First-principles data

- orthorhombic dinickel boride (Fddd): DFT-r2SCAN width of the energy range where the principal components of Re ε differ in sign 0.00 eV, mean imaginary part of the interband dielectric function from 800 to 2500 nm 41
- Cs2Rb3CuSb2 (R-3m): DFT-HSE06 calculated Eg (direct) 1.80 eV, calculated band gap with SOC 1.53 eV, calculated minimum vertical band gap in the presence of SOC 1.65 eV